{"compound": "L12-ordered Fe3Pt", "method": "PBEsol", "theoretical VBM–CBM gap [eV]": 0.00}
{"compound": "AlSi2P5", "space_group": "Cm", "method": "HSE06", "theoretical VBM–CBM gap [eV]": 0.00}
{"compound": "tetragonal LiTlO2", "space_group": "I-42d", "method": "r2SCAN", "theoretical VBM–CBM gap [eV]": 0.91}
{"compound": "monoclinic Fr2TaOF5", "space_group": "Cm", "method": "r2SCAN+rVV10", "theoretical VBM–CBM gap [eV]": 5.52}